Computed values

With HSE06+SOC, we obtain for electrons in sodium zinc orthosilicate in Pc a Seebeck coefficient (1e+18 cm⁻³ doping, 300 K) of -388 uV/K, a Seebeck coefficient (1e+19 cm⁻³ doping, 300 K) of -199 uV/K and a Seebeck coefficient (1e+20 cm⁻³ doping, 300 K) of -60 uV/K. With r2SCAN+SOC, we obtain for holes in Ba4SbPO in I4mm (remark: The undoped crystal's own electrons and holes change the coefficient by 10 μV/K or more up to 10¹⁸ per cm³ at 900 K, and the second set's often at heavier doping and lower temperature too. Those values hang on the gap, and on giving electrons and holes the same relaxation time. r2SCAN usually makes a gap too narrow. HSE06 gives these bands a gap of 1.07 eV) a Seebeck coefficient (1e+18 cm⁻³ doping, 300 K) of 386 uV/K, a Seebeck coefficient (1e+19 cm⁻³ doping, 300 K) of 199 uV/K, a Seebeck coefficient (1e+20 cm⁻³ doping, 300 K) of 71 uV/K and a Seebeck coefficient (1e+21 cm⁻³ doping, 300 K) of 41 uV/K. Calculations on holes in rhombohedral bismuth triiodide with r2SCAN+SOC yield a Seebeck coefficient (1e+18 cm⁻³ doping, 300 K) of 673 uV/K, a Seebeck coefficient (1e+19 cm⁻³ doping, 300 K) of 475 uV/K, a Seebeck coefficient (1e+20 cm⁻³ doping, 300 K) of 278 uV/K and a Seebeck coefficient (1e+21 cm⁻³ doping, 300 K) of 86 uV/K. Calculations on electrons in Cu2MgSn3S8 in R-3m with r2SCAN+SOC (remark: The undoped crystal's own electrons and holes change the coefficient by 10 μV/K or more up to 10¹⁹ per cm³ at 900 K, and the second set's often at heavier doping and lower temperature too. Those values hang on the gap, and on giving electrons and holes the same relaxation time. r2SCAN usually makes a gap too narrow. HSE06 gives these bands a gap of 1.40 eV) yield a Seebeck coefficient (1e+18 cm⁻³ doping, 300 K) of -297 uV/K, a Seebeck coefficient (1e+19 cm⁻³ doping, 300 K) of -180 uV/K, a Seebeck coefficient (1e+20 cm⁻³ doping, 300 K) of -151 uV/K and a Seebeck coefficient (1e+21 cm⁻³ doping, 300 K) of -37 uV/K.